Calculated properties

| Compound | Symmetry | System | Method | Result |
|---|---|---|---|---|
| Ba3In2Sn2 | C2/m | - | r²SCAN | interband ε2 (0.5 eV) 14; interband ε2 (0.75 eV) 16; interband ε2 (1 eV) 15; interband ε2 (1.25 eV) 13; interband ε2 (1.5 eV) 12; interband ε2 (2 eV) 13 |
| K3NpSb2Se6 | C2/m | - | r²SCAN+rVV10 | nearest neighbours (Sb–Se) 2.90 Å; nearest neighbours (Np–Se) 2.95 Å; nearest neighbours (K–Se) 3.25 Å |
| CaSbF5 | C2/c | - | r²SCAN | electron density of states mass 5.6 m_e; effective density of conduction states at 300 K 3.3e+20 per cm³; distance to the next conduction band 0.67 eV; hole mass 5.4 m_e; hole density of states mass 4.9 m_e; effective density of valence states at 300 K 2.7e+20 per cm³ |
| Sc2VPd9 | P4/mmm | - | r²SCAN | nearest neighbours (Pd–Pd) 2.72 Å; nearest neighbours (V–Pd) 2.72 Å; nearest neighbours (Sc–Pd) 2.78 Å |
| Ti2PTe2 | R-3m | - | r²SCAN+rVV10 | mean interband ε2 from 800 to 2500 nm 11 |
| K2WF7 | C2/c | - | HSE06 | sizes of the largest moments within atomic spheres (W) 0.47 μB |
| C12H8CuI2N2O4 | P2_1/c | - | r²SCAN+rVV10 | bulk modulus 20 GPa |
| CuNiCr4Se8 | F-43m | - | r²SCAN | net moment 0.7 μB/atom |
| Ta2Au | Fmmm | - | r²SCAN | energy of formation -0.1 eV/atom |
| FrPaS3 | Pm-3m | - | r²SCAN+rVV10 | energy of formation -1.8 eV/atom |
| EuAl2Ge2 | P-3m1 | 151Eu Mössbauer spectrum | r²SCAN | isomer shift against EuF3 (Eu) -9.7 mm/s; quadrupole coupling (Eu) -0.18 mm/s; field gradient Vzz (Eu) -0.143 ×10²¹ V/m²; field gradient's asymmetry (Eu) 0.00 |
| C8H8B2F4 | P2_1/c | - | r²SCAN+rVV10 | bulk modulus 13 GPa |
| NaTlZrF6 | P-31c | - | r²SCAN | volume 19 Å³/atom |
| LaNiScS3 | P21/m | - | r²SCAN | plasma frequency 1.16 eV; rms Fermi velocity 2.58 ×10⁵ m/s; resistivity times mean free path 106 ×10⁻¹⁶ Ω m²; lowest plasma frequency 0.41 eV; highest plasma frequency 1.45 eV; resistivity times mean free path along best axis 68.1 ×10⁻¹⁶ Ω m² |
| ZrNi4Ga3 | R-3m | - | r²SCAN | mean Bader basin volume (Zr) 13.9 Å³; mean Bader basin volume (Ni) 13.6 Å³; mean Bader basin volume (Ga) 12.8 Å³ |
| TiTa2Ge2 | P4/mbm | - | r²SCAN | mean Bader charge (Ti) 1.20 e; mean Bader charge (Ta) 0.74 e; mean Bader charge (Ge) -1.34 e |